Simulation summary

orthorhombic tantalum niobium tungsten oxide Ta2NbWO8 (Imm2), -1.6% (001) biaxial strain / GGA-PBEsol / density of states within about 0.4 eV of the Fermi level 0.343 states/eV per atom / energy relative to the unstrained cell 4.395 meV/atom / mean in-plane stress, positive in tension -4.052 GPa
rhombohedral Ni-Al compound Ni2Al5 (R-3m), -0.8% (0001) biaxial strain / LDA / strain normal to the (0001) plane 0.510 %
B2 CsH / GGA-PBE (remark: without LO-TO splitting) / highest zone-center phonon 286 cm⁻¹
trigonal indium gallium nitride In2GaN3 (P-3m1), +0.75% (10-10) biaxial strain / GFN1-xTB (tight binding) (remark: without LO-TO splitting) / highest zone-center phonon 347 cm⁻¹
KBiCl4, sheet / r²SCAN / electron affinity 4.58 eV
monoclinic bismuth vanadium sulfide BiVS4 (P2/m), +1% (100) biaxial strain / PBE+D3(BJ) (remark: doubtful) / largest spin moment on one atom 0.266 μB
orthorhombic hafnium tin oxide HfSnO4 (Pmmm) / LAK / calculated band gap 3.00 eV
rhombohedral MgGeSb2 (R-3m) / GGA-PBEsol / volume 24.3 Å³ per atom
monoclinic Na3Co3GeO8 (P2/m) / GGA-PBEsol / mean distance from the Co site to its 6 nearest neighbours 1.917 Å
rhombohedral tin zinc selenide SnZnSe2 (R3m) / LDA / hole mass (harmonic mean over directions) 0.390 m_e
tetragonal SiWO5 (I4mm), pressurized to 6 GPa / HSE06@PBE / calculated smallest direct gap 3.572 eV
monoclinic Pt2Ni2GeSi3 (Pm) / PET-OMat-S (machine-learned potential) / bulk modulus 157 GPa